clean (111) surface of rhodium, surface Rh atom (bonded to 9 Rh, and to C of the adsorbate; 0.1 Å above the adsorbate-free surface's top heavy atom) beside intact adsorbed CF3, coverage 1.01 per nm² by r²SCAN ΔSCF on r²SCAN+rVV10 geometries (remark: its lab check passed, but had no case like this) -> Rh 3d5/2 BE (vs. EF, one-point calibration to experiment) 307.28 eV, Rh 3d5/2 CLS relative to the substrate component 0.06 eV, Rh 3d5/2 XPS shift due to initial-state effects, measured from the substrate's own peak -0.31 eV, final-state term of ΔEB(Rh 3d5/2) relative to the substrate peak 0.37 eV